Simulation summary

amorphous phase of In-Ga-Zn-O with 1:2:1 cation stoichiometry, Ga atom (bonded to 4 O at 1.79 to 1.94 Å), pristine, quenched model 4 / DFT (r2SCAN) (remark: such values missed their lab check; a learned potential made the glass; the sign means little, as η is near 1) / ⁷¹Ga quadrupole coupling constant (C_Q) -19.7 MHz / electric-field-gradient (EFG) asymmetry η 0.91
MoO(OH)Cl2 + H → MoOCl2 + H2O reaction with all species adsorbed on Mo(321) / harmonic transition-state theory on r2SCAN+rVV10//rev-vdW-DF2 (remark: the same calculation in rev-vdW-DF2 missed its lab check on barriers; only an estimate, as no saddle converged; further bonds break past the saddle) / log10 of the forward rate coefficient in s⁻¹ per surface site at 200 °C, for unit coverages of the reactants -6.1 / log10 of the forward rate coefficient in s⁻¹ per surface site at 300 °C, for unit coverages of the reactants -2.5 / log10 of the forward rate coefficient in s⁻¹ per surface site at 400 °C, for unit coverages of the reactants 0.0 / log10 of the backward rate constant in site⁻¹ s⁻¹ at 300 °C and unit coverages 10.2
amorphous InGaZnO4 quenched at 3 K/ps, O atom (bonded to 1 In, 1 Ga and 2 Zn; 2.91 Å from the defect) at an O vacancy holding two H (charge +2; as one H on metal and a hydroxyl; the missing O was bonded to 1 In, 1 Ga and 1 Zn; nearest metals In at 2.0 Å, Ga at 2.0 Å, Zn at 2.5 Å, Zn at 2.9 Å and Ga at 2.9 Å) / LAK on r2SCAN geometries (remark: such values missed their lab check; a learned potential made the glass) / ¹⁷O quadrupole coupling C_Q (eQV_zz/h) -2.54 MHz
Si4O5N2 film on the Si(001) substrate, added F atom (bonded to 1 Si at 1.60 Å; 4.1 Å into the amorphous Si4O5N2 from the interface) at a Si dangling bond (backed by two N and one O) with added F (charge 0; 4.1 Å into the amorphous Si4O5N2 from the interface) in a stack / hybrid DFT (HSE06) (remark: one small model of the interface) / ground-state intrinsic atomic orbital (IAO) charge on the fluorine atom -0.55 e
monoclinic hafnia (P2_1/c), interstitial Ru (Ru_i), charge +3, spin 1/2, about Ci symmetry, nucleus: Hf with 7 O at 2.03 to 2.28 Å and 1 Ru at 2.58 Å, 2.58 Å from the atom with the most spin, mean of 2 alike / r2SCAN on HSE06 geometries / Voronoi spin population of the atom -0.006 electrons
surface decomposition of SiHF* to SiH* + F* on the Si termination of TaSi2(10-12) / harmonic transition-state theory on r2SCAN+rVV10//rev-vdW-DF2 (remark: the same calculation in rev-vdW-DF2 missed its lab check on barriers; the surface itself rearranges) / base-10 logarithm of the forward reaction rate constant in s⁻¹ at 200 °C 5.4 / base-10 logarithm of the forward reaction rate constant in s⁻¹ at 300 °C 6.7 / base-10 logarithm of the forward reaction rate constant in s⁻¹ at 400 °C 7.6 / log10 of the backward rate constant in site⁻¹ s⁻¹ at 300 °C and unit coverages 6.8
Mo5 cluster on Ru(0001), not reacted with the substrate / RPBE (remark: the same calculation in r2SCAN+rVV10 missed its lab check) / energy of the heaped or upright form less the flat-lying form 1.22 eV
a-SiO2 (4.1 OH/nm²), Mo(CO)6 adsorbed on a full inhibitor layer of butyltrihydroxysilane (bound by Si(nBu)(OH)3 + H* → SiC4H11O2* + H2O; 2.8 per nm²), less one molecule per cell,, surface cell area 1.45 nm², p = 10 Pa / transition-state theory on ωB97M-V//r2SCAN+rVV10 (remark: not checked against measurements; one patch of a glass that a learned potential made; the slab has a lower form; with estimated vibrations) / log10 of the equilibrium site occupancy (fraction of sites) by the intact molecule at 250 °C, neglecting reactions -5.0
amorphous In-Zn oxide (In:Zn = 1:3), In atom (bonded to 6 O; 3.65 Å from the defect) at an O vacancy holding one H (charge +1; as H on metal; the missing O was bonded to 1 In and 3 Zn; nearest metals Zn at 2.0 Å, Zn at 2.0 Å, In at 2.4 Å, Zn at 2.4 Å and Zn at 3.2 Å) / HSE06 on r2SCAN geometries (remark: such values missed their lab check, which had only other elements; a learned potential made the glass) / C_Q(¹¹⁵In) -141 MHz
Mg-doped monoclinic HfO2 (P21/c) with Mg on 3.12% of cation sites and charge-compensating vacancies on 1.56% of O sites, coherent with the (111) plane of the polar phase at 0% biaxial strain, in its own most stable orientation, one SQS supercell (Hf31MgO63) / DFT (r2SCAN) (remark: not checked against measurements; the monoclinic phase is strongly distorted) / calculated energy gap (counting any defect levels) 4.51 eV
polar orthorhombic (Pca21) ZrO2 with Gd on 6.25% of the cation sites and compensating vacancies on 1.56% of the O sites, clamped to the polar phase's (111) plane at -1% biaxial strain, in its own lowest orientation, one quasi-random Zr30Gd2O63 cell / DFT (PBEsol) (remark: not checked against measurements) / film energy relative to the polar orthorhombic phase (Pca2_1) film -0.7 meV per formula unit
reaction CH3C(CH2)CH2* → tmm* + H* on Al-terminated RuAl(100), tmm: trimethylenemethane / harmonic transition-state theory on optB88-vdW//rev-vdW-DF2 (remark: the same calculation in rev-vdW-DF2 missed its lab check on barriers) / base-10 logarithm of the forward reaction rate constant in s⁻¹ at 200 °C 3.5 / base-10 logarithm of the forward reaction rate constant in s⁻¹ at 300 °C 5.1 / base-10 logarithm of the forward reaction rate constant in s⁻¹ at 400 °C 6.2 / log10 of the backward rate constant in site⁻¹ s⁻¹ at 300 °C and unit coverages 3.4
amorphous phase of In-Ga-Zn-O with 2:1:1 cation stoichiometry, O atom (bonded to 3 In and 1 Ga at 1.95 to 2.44 Å), pristine, quenched model 4 / DFT (r2SCAN) (remark: such values missed their lab check; a learned potential made the glass) / ¹⁷O quadrupole coupling C_Q (eQV_zz/h) 3.10 MHz / electric-field-gradient (EFG) asymmetry η 0.49
neutral complex [Ru(C3H2O4)(OH)(H2O)3] in water, octahedral, doublet, ligand bound by 2 carboxyl O; ligand, in any protonation state: malonate / B3LYP-D4/C-PCM with 12 explicit outer waters / average distance from ruthenium to the coordinated carboxyl oxygen 2.031 Å / mean Ru–O(hydroxo) distance 1.950 Å / mean Ru–O(H2O) bond length 2.105 Å / no. of H-bonds donated to outer H₂O 6 / no. of H-bonds accepted from outer H₂O 6
the gas-phase reaction Ag(OMe) → AgH + HCHO / transition-state theory on PBE0-D3(BJ) (remark: not checked against measurements) / lg(k∞/s⁻¹) at T = 200 °C 0.9 / lg(k∞/s⁻¹) at T = 300 °C 3.1 / lg(k∞/s⁻¹) at T = 400 °C 4.6
*SiH3CH3 → *CH3 + *SiH3 on the Si-terminated (111) facet of C54-TiSi2 / harmonic transition-state theory on r2SCAN+rVV10//rev-vdW-DF2 (remark: the same calculation in rev-vdW-DF2 missed its lab check on barriers) / base-10 logarithm of the forward reaction rate constant in s⁻¹ at 200 °C 3.3 / base-10 logarithm of the forward reaction rate constant in s⁻¹ at 300 °C 4.8 / base-10 logarithm of the forward reaction rate constant in s⁻¹ at 400 °C 5.8 / log10 of the backward rate constant in site⁻¹ s⁻¹ at 300 °C and unit coverages 5.7 / log10 of the reactive uptake coefficient per gas-surface collision at T = 300 °C -7.2
diamond cubic Si (Fd-3m), Zr on Si's site / G0W0 from r2SCAN + r2SCAN relaxation energies (remark: not converged with the cell's size; less sure for a partly filled d or f shell; not checked against measurements) / E(0/+) - E_VBM 0.15 eV
CH3CHOH(a) → CH3CHO(a) + H(a) on the Co(0001) facet / rev-vdW-DF2 (remark: this method missed its lab check) / Ea from the adsorbed reactant 0.69 eV
bare TiN(100), reaction MoO2Cl2 → MoO2Cl* + Cl* at a full inhibitor layer of hexamethyldisilazane (bound by SiMe3(NHSiMe3) → Si2C6H18N* + ½ H2; 1.7 per nm²), less one molecule per cell,, 1.78 nm² cell / rev-vdW-DF2//r2SCAN+rVV10 (remark: not checked against measurements; its electronic state is in doubt) / ΔE‡ relative to the separated reactants -3.54 eV / barrier height measured from the adsorbed state 0.78 eV / ΔE‡ shift of the TS level by the inhibitor (inhibited − uninhibited, best site on each) -0.28 eV / ΔE, separated reactants → adsorbed products -3.85 eV
uncovered AlN(10-10) surface, reaction Hf(NMe2)4 → Hf(NMe2)3* + NMe2* (dissociative adsorption), lateral cell area of 0.93 nm² / HSE06-D3(BJ)//r2SCAN+rVV10 (remark: r2SCAN+rVV10 missed its lab check on barriers; a barrierless path may exist; a higher saddle may lie on the way; a lower path may exist; crowded by its periodic images; the saddle covers only a later part of the step) / forward barrier from the beginning of the reaction path 0.29 eV / ΔETS with reactants at infinite separation as reference -5.56 eV / reverse barrier 0.19 eV
gaseous WCl4 / ωB97X-D3(BJ) / magnitude of the dipole moment 0.00 D
regular C-C bond near the interface of SiO2 with the (0001) and (000-1) faces of 4H-SiC (model 4), d = 1.1 Å into 4H-SiC, interface 1: SiO2/Si-face 4H-SiC(0001) / DFT (r2SCAN) (remark: one site in one model; a metastable level in HSE06; the defect moves or rebonds away from this site; the same calculation in HSE06 missed its lab check) / defect level (+2/+1) above EV of 4H-SiC 0.67 eV
gas-phase oxidative addition Pt(acac)2 + Si2H6 → Pt(SiH3)2(acac)2, acac: acetylacetonate / ωB97X-D3(BJ) / length of the broken Si–Si bond at the product geometry 3.08 Å / Mayer bond order between the formerly bonded Si atoms in the product 0.15 / d(Pt–Si) of the new bond in the product 2.30 Å / MBO of the newly formed Pt–Si bond in the product 0.95 / Hirshfeld charge on Pt in the product 0.43 e
Al_i (intralayer) in free-standing monolayer 2H-WSe2 / rev-vdW-DF2 (remark: the same atoms are lower as another defect; not checked against measurements) / binding energy of the free neutral atom to the sheet (positive if bound) -1.00 eV
the reaction HCN* → CH* + N* on Si-terminated IrSi(011) (axes b < a < c) / r2SCAN+rVV10//rev-vdW-DF2 (remark: not checked against measurements) / reaction energy with each species adsorbed separately 1.64 eV
ZrO2:Bi (Pca2₁, 12.5% cation-site substitution, 3.12% of O sites vacant for charge balance), zero pressure, one Zr28Bi4O62 SQS / DFT-LDA (remark: not checked against measurements) / cell parameter a 5.281 Å / b-axis length 5.067 Å / cell parameter c 5.085 Å
SiHI3* on mixed Ru/Si-terminated RuSi(110) (CsCl structure) / optB88-vdW//rev-vdW-DF2 (remark: the same calculation in rev-vdW-DF2 missed its lab check) / adsorption energy E_ads (negative = bound) -1.14 eV / ΔEf (vs. HI(g), SiH4(g), H2(g)) -3.21 eV
a shorted capacitor of wurtzite Al0.67Sc0.33N (0001) between Pt(111) electrodes, 8 cation planes thick, ordered alloy with zigzag chains of the rarer cation, fcc Pt strained to fit the film, abrupt single-domain model, with 1/3 N removed for each outermost cation at its top interface, polarized away from the top interface / spin-polarized r2SCAN+rVV10 on geometries relaxed without spin (remark: the same calculation in HSE06 missed its lab check) / φBn at the interface where P points from the electrode into the film 1.63 eV / conduction-band offset from the electrode Fermi level (P toward the interface) 2.22 eV / p-type Schottky barrier with polarisation pointing away from the interface 1.73 eV / φBp at the interface where P points from the film into the electrode 1.14 eV
fluorinated silica glass (SiOF) at 7 at.% F (simulated as Si36F8O68), reaction Si-O + HCl → Si-Cl + H-O of one molecule with one Si-O bond, breaking one 1.63 Å bond, chosen for its low saddle-point energy, between an attacked Si with 4 O ligands and a leaving O linking 2 Si at an angle of 132° / r2SCAN+rVV10 (remark: not checked against measurements; the glass is a bond-switching model) / energy of the molecular precursor state relative to the gas-phase molecule plus the empty glass -0.48 eV
amorphous In-Ga-Zn oxide (In:Ga:Zn = 5:1:3), In atom (bonded to 5 O; 3.46 Å from the defect) at an O vacancy holding one H (charge +1; as H on metal; the missing O was bonded to 3 In and 1 Zn; nearest metals Zn at 1.8 Å, In at 2.2 Å, In at 2.3 Å, In at 2.5 Å and In at 3.6 Å) / LAK on r2SCAN geometries (remark: such values missed their lab check, which had only other elements; a learned potential made the glass) / C_Q(¹¹⁵In) -327 MHz
Si (Fd-3m) with Ga on 1.56% of the Si sites (7.7×10²⁰ cm⁻³), periodic array of neutral dopants, at the undoped r2SCAN lattice / DFT (r2SCAN) / mean normal strain (εxx + εyy + εzz)/3 on freeing the cell 0.071 % / (Δa/a)/N_dopant 0.92 Å³
cubic perovskite STO, Al replacing Sr (Al_Sr) / DFT (r2SCAN) / shortest Al–O separation, defect charge +1 1.85 Å / Al displacement from the ideal lattice site, charge state +1 1.17 Å